First-principles data

compound & symmetry & case & functional & result \\
\hline
FeNiCu2 & P4mm & (110) surface, 3.5 Å film & DFT-PBEsol & total magnetic moment per atom 0.9 μ_B/atom \\
BaIn$_{2}$Y & P4/mmm & Ca atom occupying a Ba lattice site, sublattice concentration 1/8 & DFT-PBEsol & energy of substitution 0.2 eV \\